Zr2TiAuC (P4/mmm)
functional: r²SCAN
field gradient Vzz (Au): -5.34 ×10²¹ V/m²
field gradient's asymmetry (Au): 0.00
quadrupole coupling size (Au): 70.7 MHz
highest NQR line (Au): 35.3 MHz

La$_{3}$Mg$_{3}$IrPd$_{2}$ (P$\bar{6}$2m)
functional: r²SCAN
field gradient Vzz (Ir): 3.69 ×10²¹ V/m²
field gradient's asymmetry (Ir): 0.00
quadrupole coupling size (Ir): 72.7 MHz
highest NQR line (Ir): 36.4 MHz

CaMg3Pt (P21/m)
functional: r²SCAN
field gradient Vzz (Pt): 15.2 ×10²¹ V/m²
field gradient's asymmetry (Pt): 0.65

BaCu5AuP2 (P4/mmm)
functional: r²SCAN
field gradient Vzz (Au): 4.78 ×10²¹ V/m²
field gradient's asymmetry (Au): 0.00

LaAuGa$_{2}$Al (Imm2)
functional: r²SCAN
field gradient Vzz (Au): -2.84 ×10²¹ V/m²
field gradient's asymmetry (Au): 0.05

AuScO2 (P63/mmc)
functional: r²SCAN
field gradient Vzz (Au): -28.0 ×10²¹ V/m²
field gradient's asymmetry (Au): 0.00
quadrupole coupling size (Au): 370 MHz
highest NQR line (Au): 185 MHz

ordered Hf$_{0.5}$Zr$_{0.5}$Pt (Amm2)
functional: r²SCAN
field gradient Vzz (Hf): 1.73 ×10²¹ V/m²
field gradient's asymmetry (Hf): 0.74
quadrupole coupling size (Hf): 141 MHz
highest NQR line (Hf): 28.4 MHz

Tl2BiAuCl6 (P1)
functional: r2SCAN+rVV10
field gradient Vzz (Au): -34.2 ×10²¹ V/m²
field gradient's asymmetry (Au): 0.20

SrPbHg2F8 (I-4m2)
functional: r²SCAN
field gradient Vzz (Pb): 0.92 ×10²¹ V/m²

K2OsBr6 (C2/m)
functional: r2SCAN+rVV10
field gradient Vzz (Os): 34.7 ×10²¹ V/m²
field gradient's asymmetry (Os): 0.10

Ni$_{13}$Pt$_{2}$ (P$\bar{1}$)
functional: r²SCAN
field gradient Vzz (Pt): 9.22 ×10²¹ V/m²
field gradient's asymmetry (Pt): 0.26

Y$_{2}$NiPt (P2$_{1}$/m)
functional: r²SCAN
field gradient Vzz (Pt): 15.4 ×10²¹ V/m²
field gradient's asymmetry (Pt): 0.49

Y$_{2}$IrZnC (P4/mmm)
functional: r²SCAN
field gradient Vzz (Ir): -60.7 ×10²¹ V/m²
field gradient's asymmetry (Ir): 0.00
quadrupole coupling size (Ir): 1198 MHz
highest NQR line (Ir): 599 MHz

Ta$_{5}$Mo$_{4}$Pt (P4/mmm)
functional: r²SCAN
field gradient Vzz (Pt): -19.5 ×10²¹ V/m²
field gradient's asymmetry (Pt): 0.00

YAu$_{2}$Zn$_{2}$Ga$_{2}$ (R$\bar{3}$m)
functional: r²SCAN
field gradient Vzz (Au): 18.7 ×10²¹ V/m²
field gradient's asymmetry (Au): 0.00
quadrupole coupling size (Au): 248 MHz
highest NQR line (Au): 124 MHz

Ca$_{4}$PtAu$_{2}$ (R$\bar{3}$m)
functional: r²SCAN
field gradient Vzz (Pt): -3.47 ×10²¹ V/m²
field gradient's asymmetry (Pt): 0.00
field gradient Vzz (Au): -8.48 ×10²¹ V/m²
field gradient's asymmetry (Au): 0.00
quadrupole coupling size (Au): 112 MHz
highest NQR line (Au): 56.1 MHz

Ti$_{3}$Ru$_{2}$Au (P4/mmm)
functional: r²SCAN
field gradient Vzz (Au): -2.56 ×10²¹ V/m²
field gradient's asymmetry (Au): 0.00

Ba$_{3}$Ca$_{2}$Ag$_{2}$ (C2/m)
functional: r²SCAN
field gradient Vzz (Ca): 1.09 ×10²¹ V/m²
field gradient's asymmetry (Ca): 0.31
quadrupole coupling size (Ca): 1.08 MHz
highest NQR line (Ca): 0.229 MHz
field gradient Vzz (Ag): -4.55 ×10²¹ V/m²
field gradient's asymmetry (Ag): 0.02

Ba$_{2}$SrCaPt (P4/mmm)
functional: r²SCAN
field gradient Vzz (Pt): -6.56 ×10²¹ V/m²
field gradient's asymmetry (Pt): 0.00

Cu$_{3}$Au$_{2}$Zn$_{8}$ (Cmmm)
functional: r²SCAN
field gradient Vzz (Au): -14.9 ×10²¹ V/m²
field gradient's asymmetry (Au): 0.33
quadrupole coupling size (Au): 197 MHz
highest NQR line (Au): 100 MHz

Ba$_{4}$SrPt (Cmcm)
functional: r²SCAN
field gradient Vzz (Sr): -0.55 ×10²¹ V/m²
field gradient's asymmetry (Sr): 0.38
quadrupole coupling size (Sr): 4.07 MHz
highest NQR line (Sr): 0.670 MHz
field gradient Vzz (Pt): -6.20 ×10²¹ V/m²
field gradient's asymmetry (Pt): 0.07

CaNi2Ir3 (P6/mmm)
functional: r²SCAN
field gradient Vzz (Ir): -17.1 ×10²¹ V/m²
field gradient's asymmetry (Ir): 0.15
quadrupole coupling size (Ir): 338 MHz
highest NQR line (Ir): 170 MHz

CoPt$_{3}$ (Imm2)
functional: r²SCAN
field gradient Vzz (Co): 0.50 ×10²¹ V/m²
field gradient's asymmetry (Co): 0.32
quadrupole coupling size (Co): 5.04 MHz
highest NQR line (Co): 1.07 MHz

Rb$_{2}$Pt$_{2}$Cd (R$\bar{3}$m)
functional: r2SCAN+rVV10
field gradient Vzz (Pt): 18.8 ×10²¹ V/m²
field gradient's asymmetry (Pt): 0.00

Ce6Os2Pb (C2/m)
functional: r²SCAN
field gradient Vzz (Os): 43.6 ×10²¹ V/m²
field gradient's asymmetry (Os): 0.08
quadrupole coupling size (Os): 906 MHz
highest NQR line (Os): 453 MHz
field gradient's asymmetry (Pb): 0.42

La$_{3}$Ir$_{3}$Sb$_{4}$ (I$\bar{4}$3d)
functional: r²SCAN
field gradient Vzz (Ir): -5.95 ×10²¹ V/m²
field gradient's asymmetry (Ir): 0.00

LaZrIr$_{2}$Zn (I$\bar{4}$m2)
functional: r²SCAN
field gradient Vzz (Ir): -24.0 ×10²¹ V/m²
field gradient's asymmetry (Ir): 0.58
quadrupole coupling size (Ir): 474 MHz
highest NQR line (Ir): 250 MHz

AuGeTe$_{3}$ (C2/m)
functional: r2SCAN+rVV10
field gradient Vzz (Au): 19.7 ×10²¹ V/m²
field gradient's asymmetry (Au): 0.49
quadrupole coupling size (Au): 260 MHz
highest NQR line (Au): 135 MHz
field gradient's asymmetry (Ge): 0.01

KTlIrF6 (P-31c)
functional: r²SCAN
field gradient Vzz (Ir): -45.2 ×10²¹ V/m²
field gradient's asymmetry (Ir): 0.07
quadrupole coupling size (Ir): 892 MHz
highest NQR line (Ir): 446 MHz

SrIrGe (P2$_{1}$3)
functional: r²SCAN
field gradient Vzz (Ir): 20.5 ×10²¹ V/m²
field gradient's asymmetry (Ir): 0.00

Ir$_{2}$InSi$_{2}$ (I4/mmm)
functional: r²SCAN
field gradient Vzz (Ir): -24.7 ×10²¹ V/m²
field gradient's asymmetry (Ir): 0.00
quadrupole coupling size (Ir): 487 MHz
highest NQR line (Ir): 243 MHz

Ba$_{2}$CuAu (Pmc2$_{1}$)
functional: r²SCAN
field gradient Vzz (Au): 19.2 ×10²¹ V/m²
field gradient's asymmetry (Au): 0.72